First-principles data

monoclinic CsBi₄Se₇ in No. 12, neutral missing Se atom, selenium chemical potential at its upper limit; DFT (r2SCAN); formation energy: 0.59 eV
tetragonal Pb₂SnO₄ in No. 135, neutral missing O atom, oxygen chemical potential at its upper limit; r²SCAN+rVV10; formation energy: 4.02 eV
orthorhombic BaLaAuS₃ in No. 62, neutral missing S atom, sulfur chemical potential at its upper limit; DFT (r2SCAN); formation energy: 2.81 eV
tetragonal LaAuBi₂ in No. 129, neutral missing Bi atom, bismuth chemical potential at its upper limit; DFT (r2SCAN); formation energy: 0.58 eV
NiSiO3 in C2/c, neutral O vacancy, O-rich; DFT (r2SCAN); formation energy: 5.32 eV
Y3InO6 in Ia-3, neutral O vacancy, O-rich; DFT (r2SCAN); formation energy: 5.43 eV
cubic Zr₃SnO₈ in No. 215, neutral missing Zr atom, zirconium chemical potential at its upper limit; DFT (r2SCAN); formation energy: 14.87 eV
Y2AgTe in R-3m, neutral Ag vacancy, Ag-rich; r²SCAN+rVV10; formation energy: 0.90 eV